Si-terminated C49-TiSi2(021) slab (cell edges a < c < b) with adsorbed SiClF3 by rev-vdW-DF2 (remark: this method missed its lab check) => adsorption energy (negative values indicate binding) -0.24 eV, E_f (vs. HF(g), SiH4(g), HCl(g), H2(g)) -4.88 eV
C2H6/fluorinated rutile-TiO2(110) (F_t 5.2 nm⁻², F_br 5.2 nm⁻²), associative (non-dissociative) adsorption at 0.87 nm⁻² by ωB97M-V//r2SCAN+rVV10 (remark: not checked against measurements; depends on the slab's thickness; the surface is metastable, as it has a lower form) => E_ads (negative for stable adsorption) -0.22 eV
acetylacetone (enol) adsorbed on α-quartz SiO2(0001) with 9.7 geminal silanols per nm², associative (non-dissociative) adsorption at 0.70 nm⁻² by ωB97M-V//r2SCAN+rVV10 (remark: the same calculation in r2SCAN+rVV10 missed its lab check) => E_ads (negative for stable adsorption) -0.65 eV
HNMe2 adsorbed on Si(100)-(2×1), with one Cl on each dimer atom, associative (non-dissociative) adsorption at 0.85 nm⁻² by ωB97M-V//r2SCAN+rVV10 (remark: not checked against measurements) => E_ads (negative for stable adsorption) -0.28 eV
Hf(NMe2)4 adsorbed on bare bixbyite In2O3(111), coverage 0.56 per nm², intact by r2SCAN+rVV10 (remark: not checked against measurements) => E_ads (negative for stable adsorption) -3.36 eV
OH adsorbed on amorphous Si2N2O with 1.7 NH2, 3.4 OH and 3.4 NH per nm², coverage 0.85 per nm², intact by RPBE-D3//r2SCAN+rVV10 (remark: not checked against measurements; one small patch, and a learned potential made the glass; the surface is metastable, as it has a lower form; a bond of the surface opens) => E_ads (negative for stable adsorption) -2.22 eV
InMe3 adsorbed on a free monolayer of WS2, associative (non-dissociative) adsorption at 0.72 nm⁻² by RPBE-D3//r2SCAN+rVV10 (remark: not checked against measurements) => E_ads (negative for stable adsorption) -0.63 eV
BiCl3 on the hydroxylated (0001) face of alpha-phase Al2O3 bearing 15.3 bridging OH nm⁻², associative (non-dissociative) adsorption at 0.73 nm⁻² by ωB97M-V//r2SCAN+rVV10 (remark: not checked against measurements) => E_ads (negative for stable adsorption) -1.87 eV